r²SCAN predicts that Ga on Sc's site in Al3Sc (Pm-3m) (remark: not checked against measurements) has a formation energy relative to that of Ga's most stable site (extreme Al-rich limit, where a native defect costs no energy) of 0.39 eV, a formation energy relative to that of Ga's most stable site (extreme Sc-rich limit, where a native defect costs no energy) of 3.85 eV and a formation energy relative to that of Ga's most stable site (chemical potentials midway between their two extremes) of 2.12 eV.
RPBE predicts that gallium substituting for silicon in CoSi (#198) (remark: not checked against measurements) has a formation energy relative to that of Ga's most stable site (extreme Co-rich limit, where a native defect costs no energy) of 0.00 eV, a formation energy relative to that of Ga's most stable site (extreme Si-rich limit, where a native defect costs no energy) of 0.00 eV and a formation energy relative to that of Ga's most stable site (chemical potentials midway between their two extremes) of 0.00 eV.
PBEsol predicts that gallium substituting for aluminum in NiAl (#221) (remark: not checked against measurements) has a formation energy relative to that of Ga's most stable site (extreme Ni-rich limit, where a native defect costs no energy) of 0.00 eV, a formation energy relative to that of Ga's most stable site (extreme Al-rich limit, where a native defect costs no energy) of 0.00 eV and a formation energy relative to that of Ga's most stable site (chemical potentials midway between their two extremes) of 0.00 eV.